Computed values

amorphous InGaZnO4 of low density (4.75 g/cm³), O atom (bonded to 1 In and 2 Zn; 3.37 Å from the defect) at an O vacancy (charge +2; the missing O was bonded to 1 In and 2 Zn; nearest metals In at 2.3 Å, Zn at 2.5 Å, Zn at 2.8 Å, Ga at 3.2 Å and Ga at 3.4 Å) by r2SCAN meta-GGA (remark: such values missed their lab check; a learned potential made the glass) -> quadrupole coupling C_Q of ¹⁷O 5.96 MHz, field-gradient asymmetry η 0.14